First-principles data

Compound & Space group & System & Method & ⟨dNN⟩ [Å] & ⟨dNN⟩ (As site, 4-fold coordination) [Å] \\
\hline
In2Ga3As2Sb3 & R3m, no. 160 & on the lattice of In2Ga3P2Sb3 & r2SCAN & 2.577 & 2.570 \\